| formula | space group | method | CBM effective mass [mₑ] | lab value |
|---|---|---|---|---|
| Ge4Se9 | Pca21 | r²SCAN+rVV10 | 0.87 | - |
| RhYBa3O6 | R-3c | DFT-r2SCAN | 2.90 | - |
| cubic InP | F-43m | r²SCAN+rVV10 | 0.09 | electron mass 0.077 m_e (at Γ) |
| Ti3Nd2BaO10 | Cmcm | DFT-r2SCAN | 0.71 | - |